DFT results

Formula	Symmetry	Case	Theory	Remark	Result
W3S5Se	-	2D sheet, uniaxial strain εxx = +0.75%, x ∥ shortest lattice vector	PBEsol	-	hole effective mass mh* harmonically averaged over directions 0.419 m_e; ΔE vs. the undeformed cell 0.639 meV/atom; σ2D (uniaxial, tensile positive) 1.054 N/m
InGaScAlO6	No. 8	+2.4% (001) biaxial strain, out-of-plane dimension fixed	BLYP	-	hole effective mass mh* harmonically averaged over directions 3.008 m_e; ΔE vs. the undeformed cell 13.51 meV/atom; mean in-plane stress (negative in compression) 6.779 GPa
Sc4Al3N7	R-3m	+2% biaxial strain in the (0001) plane, other dimensions held	PBEsol	-	hole effective mass mh* harmonically averaged over directions 0.436 m_e; ΔE vs. the undeformed cell 13.59 meV/atom; mean in-plane stress (negative in compression) 10.76 GPa
cubic perovskite calcium hafnate	No. 221	under an applied pressure of 6 GPa	PBE	doubtful	hole effective mass mh* harmonically averaged over directions 1.273 m_e
W3MoSe8	No. 44	+1% (001) biaxial strain, out-of-plane dimension fixed	GFN1-xTB (tight binding)	-	hole effective mass mh* harmonically averaged over directions 0.855 m_e; ΔE vs. the undeformed cell 1.534 meV/atom; mean in-plane stress (negative in compression) 1.237 GPa
spinel MgSc2Se4	Fd-3m	-	r2SCAN	-	hole effective mass mh* harmonically averaged over directions 0.451 m_e
NaLiNb2O6	No. 146	-	mBJ	-	hole effective mass mh* harmonically averaged over directions 4.000 m_e
potassium niobium oxide	No. 221	-	WC	doubtful	hole effective mass mh* harmonically averaged over directions 1.418 m_e
sodium plumbite	No. 15	same cell size and shape as Ag2PbO2	SCAN	-	hole effective mass mh* harmonically averaged over directions 1.474 m_e
Al2Ga2SiO8	No. 12	-	PBE	-	hole effective mass mh* harmonically averaged over directions 3.986 m_e
ScHf2TaO8	No. 82	+1% isotropic strain within the (001) plane	rSCAN	doubtful	hole effective mass mh* harmonically averaged over directions 1.824 m_e
BeS2	Cccm	+4.5% biaxial strain in the (001) plane, other dimensions held	PBEsol	-	hole effective mass mh* harmonically averaged over directions 0.242 m_e; ΔE vs. the undeformed cell 31.08 meV/atom; mean in-plane stress (negative in compression) 4.941 GPa
Cd2ZnSeTe2	No. 156	-	revPBE+D3(BJ)	-	hole effective mass mh* harmonically averaged over directions 0.220 m_e; Voigt–Reuss–Hill shear modulus 11.95 GPa; VRH Young's modulus 33.17 GPa; elastic stiffness constant C11 69.88 GPa; elastic stiffness constant C12 40.26 GPa
Ba2ZrTiO6	P4mm	-3.6% biaxial strain in the (001) plane	PBEsol	-	hole effective mass mh* harmonically averaged over directions 1.568 m_e
rhombohedral Al4C3	R-3m	+4.5% biaxial strain in the (0001) plane, other dimensions held	PBE	-	hole effective mass mh* harmonically averaged over directions 0.629 m_e; ΔE vs. the undeformed cell 56.39 meV/atom; mean in-plane stress (negative in compression) 15.51 GPa
SnSi2O6	C222	-	PBEsol	-	hole effective mass mh* harmonically averaged over directions 1.963 m_e